With transition-state theory on RPBE//r2SCAN+rVV10, we obtain for the etch step (*C)2(*CH)CH + CH3(g) → (*C)2(*CH)C• + CH4(g) (CH3• taking H) on diamond(100)-(2×1) with 1 H per dimer carbon (2 per dimer) (periodic slab with a lateral area of 1.01 nm²) (remark: r2SCAN+rVV10 missed its lab check on barriers; semilocal DFT tends to lower or remove radicals' barriers) a log10 of the rate of crossing the barrier in s⁻¹ (from the gas at 1 Torr, per free site, 25 °C) of -4.8, a log10 of the rate of crossing the barrier in s⁻¹ (from the gas at 1 Torr, per free site, 250 °C) of -1.1 and a log10 of the rate of crossing the barrier in s⁻¹ (from the gas at 1 Torr, per free site, 600 °C) of 1.0.

With LAK on r2SCAN geometries, we obtain for an O atom (bonded to 1 Ga and 2 Zn; to 1 Ga and 3 Zn without the defect; 3.72 Å from the defect) at interstitial H (charge +1; as a hydroxyl; nearest metals Zn at 2.3 Å, Zn at 2.3 Å, Zn at 2.4 Å, Zn at 2.6 Å and Zn at 2.9 Å) in amorphous Ga-Zn mixed oxide with a molar Ga-to-Zn ratio of 1:5 (remark: such values missed their lab check; a learned potential made the glass) a quadrupole coupling C_Q of ¹⁷O of 4.01 MHz.

Calculations on interstitial C near the interface of SiO2 on the polar faces of 4H-SiC (model 3) (5.4 Å into the 4H-SiC from interface 2, the C face, (000-1), of 4H-SiC against SiO2, bonded to 1 C + 2 Si at charge +2, bonded to 4 Si at charge -2) with TASK (remark: one site in one model; the defect moves or rebonds away from this site; its depth differs with its charge; the same calculation in HSE06 missed its lab check) yield a transition level above valence band of 4H-SiC (-1/-2) of 2.59 eV.

With r2SCAN+rVV10//rev-vdW-DF2, we obtain for Si2Cl6* → 2 SiCl3* on Mo-precovered, Si-terminated Mo3Si(110) (17.7 Mo nm⁻²) (simulation cell of 1.35 nm² in the surface plane) (remark: the same calculation in rev-vdW-DF2 missed its lab check on clean surfaces' barriers; only an estimate, as no saddle converged; a reactant or product has no intact minimum; the clean surface's value is doubtful; it binds differently on the clean surface) an energy of the transition state less that on the clean surface, both relative to the gas of -1.48 eV.